Computed values

## Rh adatom on CsCl-type RhAl(110), one per surface cell, surface cell area 100 Å²
r²SCAN results
mean Al-Rh bond length between added atoms and substrate: 2.31 angstrom
average Rh-Rh bond length between deposited atoms and substrate atoms: 2.75 angstrom